Calculated properties

transition-state theory on r²SCAN+rVV10 run on amorphous HfO₂ with 6.7 OH/nm², reaction ZrCp(NMe2)3 → Zr(C5H5)(NMe2)2* + NMe2* (ZrCp(NMe2)3 = (cyclopentadienyl)tris(dimethylamido)zirconium), cell footprint 1.19 nm², gas pressure set to 10 Pa (remark: this method missed its lab check on sticking probabilities; a lower path may exist; includes a rearrangement of the surface; one patch of a glass that a learned potential made; the product can fall back, so it assumes a further step that takes 1 s; the saddle may be that of another motion; with estimated vibrations) finished: log10(r_net / s⁻¹) per site at 150 °C, competing reactions neglected = -15.1, log10(r_net / s⁻¹) per site at 250 °C, competing reactions neglected = -14.5, log10(r_net / s⁻¹) per site at 350 °C, competing reactions neglected = -15.1, log10(r_net / s⁻¹) per site at 450 °C, competing reactions neglected = -15.6
hybrid DFT (HSE06) run on GaSb (gallium(III) antimonide), Taᵢ defect (remark: a lower state may be missing; this method missed its lab check) finished: q_max (stable charge states) = 2 e, lowest stable charge state q = 0.00 e